Calculated properties

monoclinic Bi5Ga2Sr4 [P2/m, no. 10]; r2SCAN+rVV10; band center ε_6p − EF of occupied Bi states -2.26 eV
tetragonal IrNi3La2As4 [P-4m2, no. 115]; DFT-r2SCAN; band center ε_5d − EF of occupied Ir states -3.10 eV; 4s orbital population per As atom (occupied states) 1.6; band center ε_4s − EF of occupied As states -11.88 eV; 4p orbital population per As atom (occupied states) 3.6; band center ε_4p − EF of occupied As states -4.35 eV
monoclinic Ti2PaNa2S6 [C2/m, no. 12]; DFT-r2SCAN; band center ε_3p − EF of occupied S states -3.82 eV
SnNb3Se6 [P6322]; DFT-r2SCAN; band center ε_4p − EF of occupied Se states -3.40 eV
monoclinic Hf2ScAs3 [C2/m, no. 12]; DFT-r2SCAN; band center ε_4p − EF of occupied As states -3.62 eV
rhombohedral Ce3Rb3GeS8 [R-3m, no. 166]; r2SCAN+rVV10; band center ε_4s − EF of occupied Ge states -6.10 eV; 4p orbital population per Ge atom (occupied states) 1.7; 3p orbital population per S atom (occupied states) 4.7; band center ε_3p − EF of occupied S states -2.41 eV
rhombohedral CrLaAs2 [R-3m, no. 166]; DFT-r2SCAN; band center ε_4s − EF of occupied As states -10.84 eV; 4p orbital population per As atom (occupied states) 3.7; band center ε_4p − EF of occupied As states -2.92 eV
hexagonal GaSc4C2Sb [P-6m2, no. 187]; DFT-r2SCAN; band center ε_2p − EF of occupied C states -2.09 eV; 5s orbital population per Sb atom (occupied states) 1.7; band center ε_5s − EF of occupied Sb states -9.67 eV; 5p orbital population per Sb atom (occupied states) 3.6; band center ε_5p − EF of occupied Sb states -3.21 eV
tetragonal BiGa2Pt2 [I4/mmm, no. 139]; DFT-r2SCAN; band center ε_6s − EF of occupied Bi states -10.73 eV; 6p orbital population per Bi atom (occupied states) 3.0; band center ε_6p − EF of occupied Bi states -3.36 eV
NpAs [Fm-3m]; DFT-r2SCAN; band center ε_4p − EF of occupied As states -2.56 eV
hexagonal SnGaSc4C2 [P-6m2, no. 187]; DFT-r2SCAN; band center ε_5s − EF of occupied Sn states -7.03 eV; 5p orbital population per Sn atom (occupied states) 2.9; 2p orbital population per C atom (occupied states) 3.5; band center ε_2p − EF of occupied C states -1.98 eV
rhombohedral SnInRh3S2 [R-3m, no. 166]; DFT-r2SCAN; band center ε_5s − EF of occupied Sn states -7.95 eV; 5p orbital population per Sn atom (occupied states) 2.3; band center ε_5p − EF of occupied Sn states -3.76 eV; 3p orbital population per S atom (occupied states) 4.3; band center ε_3p − EF of occupied S states -4.79 eV
monoclinic NpAg3S4 [P2/c, no. 13]; DFT-r2SCAN; band center ε_3p − EF of occupied S states -3.02 eV
ThSb [Pm-3m]; r2SCAN+rVV10; band center ε_5p − EF of occupied Sb states -2.54 eV
monoclinic Bi2Y4AsTe [P2/m, no. 10]; r2SCAN+rVV10; band center ε_5p − EF of occupied Te states -4.48 eV
rhombohedral Pb2AsI [R-3m, no. 166]; r2SCAN+rVV10; band center ε_4p − EF of occupied As states -2.79 eV; 5p orbital population per I atom (occupied states) 5.2; band center ε_5p − EF of occupied I states -3.48 eV
tetragonal InNi4Sr2Sb3 [P-4m2, no. 115]; DFT-r2SCAN; band center ε_5s − EF of occupied Sb states -9.97 eV; 5p orbital population per Sb atom (occupied states) 3.9; band center ε_5p − EF of occupied Sb states -3.47 eV
monoclinic La6GeAs3P2 [C2/m, no. 12]; r2SCAN+rVV10; band center ε_4p − EF of occupied Ge states -0.69 eV; 4s orbital population per As atom (occupied states) 1.6; band center ε_4s − EF of occupied As states -9.50 eV; 4p orbital population per As atom (occupied states) 3.9; band center ε_4p − EF of occupied As states -1.51 eV; 3p orbital population per P atom (occupied states) 4.0
tetragonal AgCeAs2 [P4/nmm, no. 129]; DFT-r2SCAN; band center ε_4s − EF of occupied As states -10.62 eV; 4p orbital population per As atom (occupied states) 3.6; band center ε_4p − EF of occupied As states -2.62 eV
Ag2HgGeTe2Se2 [Fmm2]; r2SCAN+rVV10; band center ε_4p − EF of occupied Se states -3.25 eV
monoclinic Sn6Se5S [C2/m, no. 12]; r2SCAN+rVV10; band center ε_3p − EF of occupied S states -3.86 eV
FrAmTe4 [P4/nbm]; r2SCAN+rVV10; band center ε_5p − EF of occupied Te states -2.28 eV
rhombohedral InMgTe2 [R-3m, no. 166]; r2SCAN+rVV10; band center ε_5p − EF of occupied Te states -2.98 eV
monoclinic La6As3TeSe2 [C2/m, no. 12]; r2SCAN+rVV10; band center ε_4p − EF of occupied As states -2.61 eV; 5s orbital population per Te atom (occupied states) 1.6; band center ε_5s − EF of occupied Te states -12.06 eV; 5p orbital population per Te atom (occupied states) 4.4; band center ε_5p − EF of occupied Te states -3.81 eV; 4p orbital population per Se atom (occupied states) 4.6
tetragonal BeCu2GeSe4 [I-42m, no. 121]; DFT-r2SCAN; band center ε_4p − EF of occupied Se states -4.15 eV
Ca2GaBiP [P21/m]; r2SCAN+rVV10; band center ε_6p − EF of occupied Bi states -2.39 eV; 3p orbital population per P atom (occupied states) 4.6; band center ε_3p − EF of occupied P states -2.58 eV
orthorhombic Bi2YBa2 [Ibam, no. 72]; r2SCAN+rVV10; band center ε_6p − EF of occupied Bi states -2.43 eV
hexagonal RhY2As2 [P63/mmc, no. 194]; DFT-r2SCAN; band center ε_4p − EF of occupied As states -2.86 eV
RbMnZrS3 [Cmcm]; DFT-r2SCAN; band center ε_3p − EF of occupied S states -4.24 eV
monoclinic La6SbP2Te3 [C2/m, no. 12]; r2SCAN+rVV10; band center ε_5p − EF of occupied Sb states -2.29 eV; 3p orbital population per P atom (occupied states) 3.8; band center ε_3p − EF of occupied P states -2.64 eV; 5s orbital population per Te atom (occupied states) 1.6; band center ε_5s − EF of occupied Te states -11.82 eV; 5p orbital population per Te atom (occupied states) 4.4
Ag6SbBr12 [R-3]; r2SCAN+rVV10; band center ε_4p − EF of occupied Br states -2.53 eV
La4Sb3Te [I4/mmm]; r2SCAN+rVV10; band center ε_5p − EF of occupied Sb states -2.26 eV; 5s orbital population per Te atom (occupied states) 1.6; band center ε_5s − EF of occupied Te states -11.98 eV; 5p orbital population per Te atom (occupied states) 4.4; band center ε_5p − EF of occupied Te states -3.74 eV